Simulation summary

- Ba4P2ClBr in No. 10: WC (remark: doubtful) electron effective mass 0.48 m_e